According to PBEsol on r²SCAN geometries, phosphorus in place of an niobium atom in amorphous Ni60Nb40 (averaged over the different sites) (remark: the same calculation in r2SCAN missed its lab check; a learned potential made the glass; some hops differ from the host atom's; only 1 site gave a value; sites were chosen for an easy hop of the host's atom) has a relative activation energy for vacancy hopping vs Nb (barrier difference less binding) of -0.60 eV.

According to r2SCAN, antimony in place of an niobium atom in amorphous Ni60Nb40 (averaged over the different sites) (remark: this method missed its lab check; a learned potential made the glass; only 1 site gave a value; sites were chosen for an easy hop of the host's atom) has a relative activation energy for vacancy hopping vs Nb (barrier difference less binding) of -0.34 eV.